{"formula": "Ta2Ni3Pd3", "sg": "P4mm", "case": "(112) surface, no spin", "xc": "r²SCAN", "surface energy per unit area [J/m2]": 2.19}
{"formula": "ScNbCoAl3", "sg": "No. 186", "case": "(20-21) slab", "xc": "r²SCAN", "surface energy per unit area [J/m2]": 1.83}
{"formula": "Co6GeSi", "sg": "No. 187", "case": "(0001) slab", "xc": "r²SCAN", "surface energy per unit area [J/m2]": 1.45}
{"formula": "VFeBi", "sg": "F-43m", "case": "(211) surface", "xc": "r²SCAN", "surface energy per unit area [J/m2]": 0.87}
{"formula": "orthorhombic LaGaO3", "sg": "No. 62", "case": "(001) slab", "xc": "r²SCAN", "surface energy per unit area [J/m2]": 1.35}
{"formula": "TaRh2Pt", "sg": "No. 123", "case": "(212) slab", "xc": "r²SCAN", "surface energy per unit area [J/m2]": 2.68}
{"formula": "Mg3N6Te2", "sg": "No. 12", "case": "(10-1) slab", "xc": "r2SCAN+rVV10", "surface energy per unit area [J/m2]": 1.33}
{"formula": "AgMo6Te6", "sg": "No. 12", "case": "(20-1) slab", "xc": "r2SCAN+D4", "surface energy per unit area [J/m2]": 0.16}
{"formula": "In3GaS6", "sg": "No. 141", "case": "(110) slab", "xc": "r²SCAN", "surface energy per unit area [J/m2]": 0.36}
{"formula": "BaIr4Bi12", "sg": "No. 204", "case": "(310) slab", "xc": "r2SCAN+rVV10", "surface energy per unit area [J/m2]": 0.91}
{"formula": "MgGeSb2", "sg": "I-42d", "case": "(103) surface", "xc": "r2SCAN+rVV10", "surface energy per unit area [J/m2]": 0.66}
{"formula": "Pt3InSn5", "sg": "No. 12", "case": "(201) slab", "xc": "r²SCAN", "surface energy per unit area [J/m2]": 0.71}
{"formula": "Lu6Mg3O2N2Se6F2", "sg": "No. 2", "case": "(-212) slab", "xc": "r2SCAN+rVV10", "surface energy per unit area [J/m2]": 0.81}
{"formula": "Rh4Hf3Te4", "sg": "P-43m", "case": "(310) surface", "xc": "r²SCAN", "remark": "may be polar", "surface energy per unit area [J/m2]": 1.31}
{"formula": "ScPd7", "sg": "No. 225", "case": "(100) slab", "xc": "r²SCAN", "surface energy per unit area [J/m2]": 1.73}
{"formula": "(CO2)2(SO3)", "sg": "No. 5", "case": "(112) slab", "xc": "r2SCAN+rVV10", "surface energy per unit area [J/m2]": 0.12}